LDA predicts that trigonal GaAl3N3Sb (P3m1, no. 156) has a mean density of states in a window of roughly ±0.2 eV centred on EF of 0.146 states/eV per atom.

PBEsol gives monoclinic Rb3LiAg2Bi2 intermetallic (Pm, no. 6) a shear sound speed (polycrystalline) of 1.032 km/s and a Debye temperature from elastic constants of 105.4 K.

PBEsol predicts that tetragonal La2Pd4As3Sb (P-4m2, no. 115) has a frequency of the lowest Γ-point optical mode (negative values denote imaginary frequencies) of 29.93 1/cm.

PBEsol+SOC predicts that tetragonal Hf2CoN2 (hafnium cobalt nitride) (I4/mmm, no. 139) (remark: doubtful) has a maximum local spin moment of 0.230 μ_B.

MACE-MPA-0 (machine-learned potential) predicts that tetragonal Zr3Pd4Sb2As2 (I-42m, no. 121) has a K0 of 81 GPa.

SG4 gives Ru6In5Sn (Cmmm) a mean density of states in a window of roughly ±0.4 eV centred on EF of 0.976 states/eV per atom.

MACE-MPA-0 (machine-learned potential) predicts that RuO2 (Pa-3) has a K0 of 285 GPa. When it is measured, the bulk modulus is 399 GPa (cubic Pa-3).

r2SCAN+D3(BJ) gives monoclinic P4S9 (tetraphosphorus nonasulfide) (P2_1/c, no. 14) (+1% uniaxial deformation along [100]) a longest S bond length in the first coordination shell of 2.117 Å.

LDA predicts that Sr2ZnO2I2 (C2/m) has an E_form of -2.4 eV per atom.

MS-PBEl gives Ni2Cu4Al9 (P-3m1) an E_form of -0.4 eV per atom.

AK13 predicts that triclinic C9H5N (P-1, no. 2) (at a pressure of 1.5 GPa) (remark: doubtful) has a reciprocal of the direction-averaged inverse hole effective mass of 4.642 mₑ.

PBEsol gives cubic Sr3NiO (strontium nickel oxide) (Pm-3m, no. 221) a mean density of states in a window of roughly ±0.2 eV centred on EF of 0.545 states/eV per atom, a Hill-averaged shear modulus GH of 25.36 GPa, a Hill Young's modulus EH of 64.17 GPa, an elastic modulus C11 of 83.19 GPa, an elastic modulus C12 of 26.65 GPa and an elastic modulus C44 of 23.59 GPa.